DFT results

Task: estimate the PBEsol on HSE06 geometries result for the Mn–F complex (Mn_Ga–F_i) in hexagonal gallium nitride (charge +1, spin 1, about Cs symmetry, nucleus: Ga with 4 N at 1.93 to 1.98 Å, 3.23 Å from the atom with the most spin, mean of 2 alike) (remark: may be spin-contaminated).
Answer: nuclear quadrupole coupling constant (NQCC) of gallium-69 19.1 MHz and ∫(ρ↑ − ρ↓) dV over the atom's Voronoi cell 0.005 electrons

Task: estimate the r²SCAN on HSE06 geometries result for Al on Ga's site next to Be on Ga's site in β-Ga2O3 [C2/m] (charge +1, spin 1, on the Ga site with 4 O at a mean 1.84 Å and the Ga site with 6 O at a mean 2.00 Å, about C1 symmetry, nucleus: Ga with 4 O at 1.81 to 1.93 Å, 3.37 Å from the atom with the most spin) (remark: the sign means little, as η is near 1).
Answer: nuclear quadrupole coupling constant (NQCC) of gallium-69 28.3 MHz